compound; case; theory; remark; result
In2O3 in the amorphous state; "O atom (bonded to 3 In; 3.21 Å from the defect) at an O vacancy (charge +2; the missing O was bonded to 4 In; nearest metals In at 2.2 Å, In at 2.5 Å, In at 2.9 Å, In at 3.0 Å and In at 3.6 Å)"; r2SCAN meta-GGA; "such values missed their lab check; a learned potential made the glass; the sign means little, as η is near 1"; "¹⁷O quadrupolar coupling constant C_Q 5.11 MHz; EFG tensor asymmetry 0.90"
amorphous InGaZnO4 quenched at 270 K/ps; "O atom (bonded to 1 In, 2 Ga and 1 Zn; 2.90 Å from the defect) at interstitial H (charge +1; as a hydroxyl; nearest metals Ga at 2.4 Å, Zn at 2.6 Å, Ga at 2.6 Å, In at 2.7 Å and In at 2.7 Å)"; HSE06 on r2SCAN geometries; "such values missed their lab check; a learned potential made the glass"; ¹⁷O quadrupolar coupling constant C_Q -3.18 MHz
a-InGaZnO (In:Ga:Zn = 4:1:1); "O atom (bonded to 2 In and 1 Zn; to 3 In and 1 Zn without the defect; 2.65 Å from the defect) at an O vacancy (charge +2; the missing O was bonded to 3 In and 1 Zn; nearest metals In at 2.4 Å, In at 2.6 Å, Zn at 2.6 Å, In at 2.7 Å and In at 3.3 Å)"; r2SCAN meta-GGA; "such values missed their lab check; a learned potential made the glass"; "¹⁷O quadrupolar coupling constant C_Q 4.19 MHz; EFG tensor asymmetry 0.26"
amorphous In-Ga-Zn oxide (In:Ga:Zn = 5:1:3); "O atom (bonded to 4 Zn; 3.67 Å from the defect) at interstitial H (charge -1; as a hydroxyl; nearest metals Zn at 2.4 Å, Zn at 2.5 Å, In at 2.5 Å, In at 2.9 Å and In at 3.3 Å)"; LAK on r2SCAN geometries; "such values missed their lab check; a learned potential made the glass; it may ionize in a larger cell; metals trap two of the electrons, and in HSE06 such forms are almost never as stable as charge +1; includes a lasting rearrangement of the glass"; ¹⁷O quadrupolar coupling constant C_Q 1.61 MHz
a-InGaZnO (In:Ga:Zn = 4:2:3); O atom (bonded to 3 In and 1 Ga at 1.89 to 2.36 Å), pristine structure from quench run 1; r2SCAN meta-GGA; "such values missed their lab check; a learned potential made the glass"; "¹⁷O quadrupolar coupling constant C_Q 1.56 MHz; EFG tensor asymmetry 0.00"
amorphous In-Ga-O with In:Ga = 1:1; "O atom (bonded to 1 In and 2 Ga; 3.38 Å from the defect) at interstitial H (charge +1; as a hydroxyl; nearest metals Ga at 2.5 Å, Ga at 2.6 Å, In at 2.7 Å, In at 3.0 Å and In at 3.0 Å)"; HSE06 on r2SCAN geometries; "such values missed their lab check; a learned potential made the glass"; ¹⁷O quadrupolar coupling constant C_Q 5.09 MHz
amorphous In-Zn oxide (In:Zn = 1:3); "O atom (bonded to 2 In and 2 Zn; 3.14 Å from the defect) at interstitial H (charge -1; as H on metal; nearest metals Zn at 1.6 Å, Zn at 1.9 Å, In at 2.7 Å, Zn at 2.9 Å and Zn at 2.9 Å)"; HSE06 on r2SCAN geometries; "such values missed their lab check; a learned potential made the glass; usually not the lowest form at this charge; includes a lasting rearrangement of the glass"; ¹⁷O quadrupolar coupling constant C_Q 4.50 MHz
amorphous In-Ga-Zn oxide (In:Ga:Zn = 3:1:1); "O atom (bonded to 3 In; 3.40 Å from the defect) at interstitial H (charge -1; as H on metal; nearest metals In at 1.8 Å, Ga at 1.8 Å, In at 3.1 Å, Ga at 3.1 Å and In at 3.4 Å)"; LAK on r2SCAN geometries; "such values missed their lab check; a learned potential made the glass; usually not the lowest form at this charge"; ¹⁷O quadrupolar coupling constant C_Q 5.23 MHz